DFT results

1. fluorine-terminated m-HfO2(-111) with a F surface density of 18.3 nm⁻², ligand transfer F* + AlH(CH3)2 → H* + AlF(CH3)2, which hands H to a top Hf atom (originally bonded to 5 F and 3 O), 1.31 nm² surface cell: r2SCAN+rVV10 (remark: other bonds change too; the starting site has a lower form; the surface is metastable, as it has a lower form) bond length of the newly formed H–Hf bond in the product state 2.30 Å